Simulation summary

Ag$_{2}$CaO$_{4}$ [I4$_{1}$/a, tetragonal] by HSE06 => calculated smallest direct gap 2.606 eV
Ti$_{2}$Sn [I4/mmm, tetragonal] by HSE06 (remark: without LO-TO splitting) => highest zone-center phonon 282 cm⁻¹